Simulation summary

Formula  Symmetry  System  experiment  Theory  Remark  Result
SrLa2  -  (110) film, about 8 Å thick  -  LDA+U+SOC  -  density of states within about 0.2 eV of the Fermi level 1.651 states/eV per atom
MgLa₂Al  P4/mmm, tetragonal  (110) slab, film 8.0 angstroms in thickness  -  HSE06 hybrid DFT  doubtful: the cells may differ in a second way, such as a distortion that only some of them made, so their differences needn't come from the stated change  work function 3.22 eV
HfMoGe  Pnma  (001) surface, 16.5 Å film  -  HSE06 hybrid DFT  doubtful: it includes the strain energy of another functional's geometry  surface energy 2.41 J/m2
Pd₅Cu₂Sb  I4/mmm, tetragonal  (100) slab, film 6.1 angstroms in thickness  -  r2SCAN+SOC  doubtful: it includes the strain energy of another functional's geometry  surface energy 1.48 J/m2
Ge₆SiC  R3m, rhombohedral  (112̄0) slab, film 9.5 angstroms in thickness  -  DFT (PBEsol)  -  work function 4.59 eV
Ag3TiF7  R3m  neutral F interstitial, 33-atom cell  -  TASK  -  net spin moment of the cell 1 μB; largest spin moment on one atom 0.242 μB
YAlO3  Pnma  Cd substituting for Y, 1 in 8  -  HSE12  -  calculated widest gap near the Fermi level 6.138 eV; calculated gap between filled and empty levels 0.513 eV; net spin moment of the cell 1 μB; largest spin moment on one atom 0.351 μB
Pt₉InSn₂  P4/mmm, tetragonal  neutral vacancy on the tin sublattice, 24-atom supercell, elemental reference states  -  PET-OMat-S (machine-learned potential)  -  defect formation energy 2.59 eV
MgGa₅O₈  F4̄3m, cubic  nitrogen substituting for oxygen (next to 4 Ga), 12.5% N doping  -  r2SCAN meta-GGA  -  lattice constant a 8.343 Å; mean distance from the doped site to its 4 nearest neighbours 1.931 Å; change in volume per atom -3.120 %
GeSb₄Se₄  P3̄m1, trigonal  aluminum substituting for germanium, substitution level 1/4  -  r2SCAN+rVV10  -  lattice constant a 4.080 Å; lattice constant c 16.82 Å; change in volume per atom -0.614 %
6H-SiC  P6₃mc, hexagonal  -  band gap 3.0 eV (6H, indirect)  DFT (PBEsol)  -  calculated widest gap near the Fermi level 1.914 eV; calculated gap between filled and empty levels 1.914 eV
Ba2HgAs2  Cmc21  -  -  MACE-MPA-0 (machine-learned potential)  -  bulk modulus 31 GPa